Calculated properties

* gas-phase ion-pair formation e⁻ + Se(SMe)2 → Se(SMe)⁻ + SMe⁺ (rearranged) + e⁻: ωB97M-V//ωB97X-D3(BJ) (remark: not checked against measurements) thermochemical threshold energy at 0 K 8.15 eV
* rutile SnO2, nitrogen-indium pair (N_O–In_Sn), charge +3, spin 1/2, about C1 symmetry: PBEsol on HSE06 geometries net spin on all the In atoms 0.02 electrons, net spin on all the N atoms 0.53 electrons, net spin on all the O atoms 0.41 electrons, net spin on all the Sn atoms 0.03 electrons
* bare GaN(10-10), C atom (bonded to H and 2 C; C-C 1.38 to 1.41 Å) of intact adsorbed Pt(MeCp)Me3, coverage 1.01 per nm²: HSE06 ΔSCF on r²SCAN+rVV10 geometries (remark: its lab check passed, but had no case like this; partly dissociated, with a bond stretched by over 18%; at best metastable, as a reacted form is lower) core-level C 1s binding energy (from the vacuum level of the adsorbate-free surface, calibrated to one measured line) 289.05 eV
* amorphous oxide of Ga and Zn in the atomic ratio 5:1, Ga atom (bonded to 5 O; 3.86 Å from the defect) at interstitial H (charge -1; as H on metal; nearest metals Ga at 1.6 Å, Ga at 2.3 Å, Ga at 2.6 Å, Ga at 3.0 Å and Ga at 3.2 Å): r2SCAN (remark: not checked against measurements; a learned potential made the glass; usually not the lowest form at this charge; without the cell's charged background, about 0.2 eV higher per unit of positive charge; with the core hole its sign may differ) initial-state Ga 1s binding-energy shift (relative to its element's mean in the defect-free film) -0.23 eV, initial-state Ga 1s binding-energy shift (relative to the same atom without the defect) -0.20 eV
* H-saturated Ge(110) (one H bonded to each top Ge atom) after 4.4 HF per nm² have been adsorbed, 1.36 nm² cell: HSE06//r²SCAN+rVV10 (remark: a rebuilt layer, which a real surface needn't reach; r2SCAN+rVV10 missed its lab check on level shifts) shift of the vacuum level from the unmodified surface (against the potential deep in the slab) 0.57 eV
* amorphous SiBCN with 8 at.% H (Si28B24N54C8H10 model), reaction Si-C + CH3OH → Si-OCH3 + H-C of one molecule with one Si-C bond, at one 1.93 Å bond picked for a low transition state, with the attacked Si bonded to 3 N and 1 C, and the leaving C to 2 B and 2 Si at angles of 95°, 112° and 129° to the bond, in the product: r²SCAN+rVV10 (remark: the glass is a bond-switching model; other bonds change too) Bader charge of the attacked Si 3.13 e, Bader charge of the leaving C -2.07 e, Bader charge of the molecule's O -1.41 e, Bader charge of the transferred H 0.12 e
* reaction Co(CH2CHCH2)(CO)3(g) + 1/6 (CH3)2NNH2(g) → Co(s) + 3/2 CH2CCH2(g) + 3/2 CO2(g) + 1/3 HCN(g): RPBE//rev-vdW-DF2 (remark: this method missed its lab check, putting depositions too far uphill) electronic reaction energy 1.09 eV, reaction free energy with each gas at 1 bar (200 °C) -0.47 eV, reaction free energy with each gas at 1 bar (300 °C) -0.76 eV, reaction free energy with each gas at 1 bar (400 °C) -1.05 eV
* PtS2 monolayer supported on a polar α-In2Se3-like Al2Te3 monolayer, 2×2 on √3×√3 cells, rotated by 30°, the polar layer strained to fit, the polar layer's dipole towards PtS2, which lies on its fourfold side: optB86b-vdW (remark: not checked against measurements; rough, as the gap is nearly or fully closed) electrostatic potential step (vacuum above minus below) 0.913 V
* a parallel bilayer of GaS sliding from AbbA BccB to AbbA CaaC stacking, under a vertical pressure of 4 GPa, sites lettered from the bottom, anions in capitals: r²SCAN+rVV10 (remark: not checked against measurements) 2D elastic constant C12 of one layer 22.9 N/m
* near-interfacial O_i defect in an a-La2O3/a-SiO2 stack, 3.2 Å into the amorphous La2O3 from interface 1, bonded to 4 La + 1 O at charge +2, bonded to 4 La at charge -2: HSE06 (remark: one site in one model; includes a wider rearrangement of the stack; the defect moves or rebonds away from this site; not converged with the cell's size; its depth differs with its charge; this method missed its lab check) transition level above valence band of amorphous La2O3 (+2/-2) 1.54 eV, transition level below conduction band of amorphous La2O3 (+2/-2) 3.19 eV, transition level above valence band of amorphous SiO2 (+2/-2) 3.65 eV, transition level below conduction band of amorphous SiO2 (+2/-2) 3.83 eV
* an extra Rh atom in amorphous Ta3N5, charge +3, mean over cells: r²SCAN+rVV10 on r²SCAN geometries (remark: not checked against measurements; a learned potential made the glass; charge or spin leaves the guest in some cells; a lower path may be missing) barrier to migrate 10 Å from its lowest site 2.98 eV
* amorphous phase of In-Ga-Zn-O with 10:1:1 cation stoichiometry, O atom (bonded to 3 In; 3.04 Å from the defect) at an O vacancy (charge +2; the missing O was bonded to 4 In; nearest metals In at 2.3 Å, In at 2.5 Å, In at 2.5 Å, In at 3.1 Å and In at 3.6 Å): LAK on r²SCAN geometries (remark: such values missed their lab check; a learned potential made the glass) quadrupole coupling C_Q of ¹⁷O 4.25 MHz
* bare Ag(111), ordered monolayer of the phosphonic acid C11H26NO3P (R-PO(OH)2 → RPO3H* + ½ H2, R = 11-aminoundecyl), 3.97 molecules per nm², 2 per cell: rev-vdW-DF2 number of gauche bonds in the tails 0 per cell, mean number of bonds to the surface 3 per molecule, mean bond length from the molecule's O to the surface's Ag 2.38 Å
* amorphous oxide of In and Ga in the atomic ratio 1:5, O atom (neighbours Ga at 1.89 Å (which has 5 O), Ga at 1.95 Å (6 O), Ga at 2.02 Å (5 O)), defect-free, quenched sample 8: HSE06 ΔSCF on r²SCAN geometries (remark: not checked against measurements; a learned potential made the glass) core-level O 1s binding-energy shift (relative to its element's mean in the defect-free film) -0.33 eV
* monoclinic ZrO2 in P2_1/c, No. 14, substitutional titanium impurity at the zirconium site (Ti_Zr), net spin 1 μB at charge -1 and 2 μB at charge -2: r2SCAN (remark: one charge would lose its carrier to a band; such values missed their lab check) relaxation energy (charge -1, from the geometry of charge -2) 0.58 eV, Huang Rhys factor (charge -1, from the geometry of charge -2) 9.1, effective phonon energy (charge -1, along the -1/-2 configuration coordinate) 51 meV, effective phonon energy (charge -2, along the -1/-2 configuration coordinate) 40 meV
* NH3 adsorbed on Ru(10-15) precovered with 1.8 PhEt per nm², 1.69 nm² cell, PhEt: ethylbenzene: RPBE//rev-vdW-DF2 (remark: the same calculation in rev-vdW-DF2 missed its lab check on clean surfaces; the clean surface's cell may differ in width) change in adsorption energy from the clean surface (positive if weaker) 0.36 eV
* C-site vacancy close to the SiO2/4H-SiC interface, model 3 with SiO2 on both polar faces, 1.2 Å into the 4H-SiC from interface 1, the Si face, (0001), of 4H-SiC against SiO2, at a site bonded to 4 Si, Fermi level at the VBM of 4H-SiC, against graphite: HSE06 (remark: one site in one model; the defect moves or rebonds away from this site; not checked against measurements) formation energy (charge +2) 1.51 eV, formation energy (charge +1) 3.02 eV
* α-Al2O3, interstitial iridium (Ir_i), charge -2, spin 1/2, about C1 symmetry, nucleus: Al with 4 O at 1.76 to 1.90 Å and 1 Ir at 2.25 Å, 2.25 Å from the atom with the most spin: r²SCAN on HSE06 geometries (remark: a lower, rearranged state exists; the isotropic part lacks core polarization) isotropic ²⁷Al hyperfine coupling a -2.49 MHz, axial ²⁷Al hyperfine coupling b (A∥ = a + 2b) 1.39 MHz
* breaking of the Si-O bond in a cluster model of SiO2, Si(OSiH3)F2-OSiH3, on reaction with F⁻ in the aqueous phase, 4 further explicit waters, etchant at 1 mol/L, associative path: ωB97M-V/SMD//B3LYP-D4 (remark: this method missed its lab check) Gibbs energy barrier at 25 °C (largest rise from the reactants or any minimum reached first) 49.8 kJ/mol, log10 of the Eyring rate per bond in s⁻¹ (25 °C, 1 mol/L of etchant) 4.1, log10 of the second-order Eyring rate constant per bond in L mol⁻¹ s⁻¹ (25 °C, dilute limit) 6.3
* zinc-blende BAs, substitutional chromium impurity at the boron site (Cr_B), in its lowest form at each charge: HSE06 (remark: not checked against measurements) lowest principal value of the elastic dipole (positive if it expands the crystal) (charge -1, Fermi level at the valence band top) 7.9 eV, middle principal value of the elastic dipole (positive if it expands the crystal) (charge -1, Fermi level at the valence band top) 19.3 eV, highest principal value of the elastic dipole (positive if it expands the crystal) (charge -1, Fermi level at the valence band top) 19.3 eV
* gas-phase ligand-exchange reaction TiHBr3 + AlH3 → TiH2Br2 + AlH2Br: collision-limit rate theory on PW6B95-D3(BJ)//ωB97X-D3(BJ) (remark: not checked against measurements; no saddle was found, and the real rate may be far lower; the pair may be trapped as a complex) log10 of an upper bound on the rate constant in cm³ molecule⁻¹ s⁻¹ (100 °C, high-pressure limit) -13.7, log10 of an upper bound on the rate constant in cm³ molecule⁻¹ s⁻¹ (200 °C, high-pressure limit) -12.5, log10 of an upper bound on the rate constant in cm³ molecule⁻¹ s⁻¹ (300 °C, high-pressure limit) -11.6, log10 of an upper bound on the rate constant in cm³ molecule⁻¹ s⁻¹ (400 °C, high-pressure limit) -11.0
* amorphous phase of In-Ga-Zn-O with 2:3:1 cation stoichiometry, O atom (neighbours Zn at 1.91 Å (which has 3 O), In at 2.09 Å (5 O), In at 2.10 Å (6 O); 3.07 Å from the defect) at an O vacancy with one H 3.0 Å away (charge -1; as H on metal; the missing O was bonded to 2 Ga and 1 Zn; the metals nearest to the vacant site are Zn at 1.8 Å, In at 2.0 Å, In at 2.5 Å, Ga at 3.3 Å and Ga at 3.5 Å): r²SCAN ΔSCF (remark: not checked against measurements; a learned potential made the glass; metals trap two of the electrons, and in HSE06 such forms are almost never as stable as charge +1; includes a lasting rearrangement of the glass; without the cell's charged background, about 0.2 eV higher per unit of positive charge) core-level O 1s binding-energy shift (relative to its element's mean in the defect-free film) -1.11 eV
* GaAs, nitrogen-gallium pair (N_As–Ga_As), charge 0, Cs symmetry, local vibrational mode: the highest of 3: r2SCAN (remark: the ground state's spin is unsure; a nearby empty level may soften the modes too much; another spin is lower in r2SCAN) harmonic wavenumber 478 cm-1, harmonic wavenumber (64-site cell, one k-point) 450 cm-1, harmonic wavenumber (¹⁵N in place of ¹⁴N at the defect's N) 463 cm-1
* thermal ALD of Al3Ti on Al-terminated Al3Ti(110) from Ti(N(CH3)2)4, then Al(N(CH3)2)3, then H2, doses: 10 Pa for 2 s then 100 Pa for 10 s then 100 Pa for 10 s, with 5 s purges: a mean-field microkinetic model on RPBE//rev-vdW-DF2 (worse than guessing on published processes) (remark: this model missed its lab check; the model has no sink for the precursor's carbon, so any that stays limits growth; saturation is unsure, as dense layers rebuild the surface; no growth of Al3Ti, with solid TiC favoured; that may be false, as this functional puts deposition too far uphill) net Al growth per cycle (100 °C) -0.024 atoms/nm², net Ti growth per cycle (100 °C) 0.00 atoms/nm²